Calculated properties

| crystal | space group | case | method | remark | result | experiment |
|---|---|---|---|---|---|---|
| Be1 N1 O2 P1 | Cm | (001) facet | r2SCAN | may be polar | surface energy 1.57 J/m2 | - |
| Au4 Hf3 Sn4 | I-42m | - | Meep, on r2SCAN with the gap of HSE06 | - | contrast of the reticle's dense line/space pattern 93.3 %; reticle-induced offset in best focus between two pitches 10.8 nm | - |
| Y4Se3S | I4/mmm | spin-orbit: if heavy | linear response in r2SCAN | - | EPC constant λ 1.05 | - |
| ordered Na$_{0.5}$Li$_{0.5}$Si | C2/c | - | r2SCAN | - | enthalpy of formation -0.11 eV/atom | - |
| Ni2 Sn1 Ti2 | P4$_2$/mnm | (212) facet, spin-paired calculation | r2SCAN | - | E$_{vac}$ − E$_F$ 4.23 eV | - |
| Ba2 Mo1 O5 | Pna2$_1$ | - | r2SCAN | - | cell volume per atom 15.5 Å3/atom | - |
| Ag1 Sc1 Sn1 | F-43m | (100) facet | r2SCAN | - | E$_{vac}$ − E$_F$ 3.73 eV | - |
| Ga6 La4 O15 | Cm | - | r2SCAN, of the electrons alone, at long wavelengths | - | double refraction 0.030; refractive index (RI) 1.967 | - |
| F1 O2 V1 | Cmc2$_1$ | - | r2SCAN+U | - | formation energy ΔE$_{cp}$ relative to the most competing phases 57 meV/atom | - |
| ordered ZnSe$_{0.5}$S$_{0.5}$ | P-4m2 | temperature: 300, grain: 20 | r2SCAN | - | κ$_L$ along c at room temperature (r2SCAN-BTE) 17.03 W/m·K | - |
| Cs2 Cu1 Te4 V1 | Pca2$_1$ | - | HSE06 | - | calculated electronic band gap 1.49 eV | - |
| anatase-type SnO$_2$ | I4$_1$/amd | (101) facet | r2SCAN | - | surface energy 1.03 J/m2 | - |
| Hf1 Lu1 N2 | P4/mmm | - | r2SCAN | - | bulk resistivity at room temperature 13.4 uOhm cm | - |
| Al6 Ca2 Cu3 Zn8 | R-3m | - | PBEsol | - | calculated electronic band gap 0.00 eV | - |
| Cu3 I5 Te1 Zr1 | P3$_1$ | temperature: 300 | Boltzmann equation in PET-MAD, on a structure that the potential relaxed and DFT didn't | - | MLIP-predicted mean relative line width of the phonon modes at room temperature from the Peierls-Boltzmann equation 39.97 % | - |
| Ag2GaAlTe4 | I-4 | - | r2SCAN | - | cell volume per atom 30.7 Å3/atom | - |
| Ba2 Pd1 Rb6 | P-3m1 | - | r2SCAN+rVV10 | - | enthalpy of formation -0.12 eV/atom | - |
| CoSn3F3 | Pm-3m | - | r2SCAN+rVV10 | - | cell volume per atom 17.0 Å3/atom | - |
| Au2 Mg1 Sc1 | Fm-3m | - | r2SCAN | - | r2SCAN resistivity of a square wire of width 8 nm at room temperature 18.0 uOhm cm | - |
| Ba1 Mn1 O6 Pb1 Re1 | Imm2 | - | r2SCAN | with spin-orbit coupling | formation energy ΔE$_{cp}$ relative to the most competing phases 36 meV/atom | - |
| Ge1 Tc6 V1 | P4/mmm | spin-paired calculation | r2SCAN | - | density ρ 10.48 g/cc; cohesive energy per atom 5.80 eV/atom; electronic density of states at the Fermi level N(E$_F$) 0.772 per eV per atom | - |
| Ag2 Ba1 Si1 Te4 | I-42m | - | r2SCAN+rVV10 | - | cell volume per atom 31.5 Å3/atom | - |
| CsCl-type CuBe | - | - | r2SCAN+rVV10, from the Fermi surface | - | average plasma frequency 9.75 eV | - |
| Be1 Mg1 P2 S6 | P-31c | - | HSE06+D3 | - | calculated electronic band gap 3.63 eV | - |
| Mg1 Se5 Sn4 | I4/m | - | HSE06 | - | calculated electronic band gap 0.56 eV | - |
| B2 Ge1 Mn1 O6 | P312 | - | r2SCAN+U | - | net magnetization 0.00 μB per atom | - |
| Ge3 Mo4 Zr1 | I4/mcm | - | r2SCAN | - | bulk elastic modulus 195 GPa | - |
| Ru1 Se1 Te1 | P2$_1$3 | gap: own, wavelength: 365, period: 100, width: 30, height: 150 | Meep, on r2SCAN+rVV10 | - | 365 nm extinction ratio as a wire-grid polarizer 54.7 dB; wire-grid transmission for the passed polarisation at 365 nm 58 % | - |
| FePd | P4/nmm | (102) surface | r2SCAN | - | surface energy 1.75 J/m2 | - |
| S | P3221 | - | optB86b-vdW | - | density ρ 2.26 g/cc; formation energy ΔE$_{cp}$ relative to the most competing phases 17 meV/atom | S (S8 molecular solid, Fddd): density = 2.07 g/cm³ (298 K) |
| Mo4 O8 Si1 | F-43m | temperature: 300 | derived from AMSET without the carriers' screening of phonons (r2SCAN's bands fitted to HSE06's, with spin-orbit coupling), and from the phonons' Boltzmann equation (r2SCAN) | - | maximum n-type thermoelectric figure of merit at 900 K (κ$_L$ scaled from 300 K) 0.12 | - |
| B2 Ba2 Hg1 O6 | C2/m | - | r2SCAN0 | - | calculated electronic band gap 4.69 eV | - |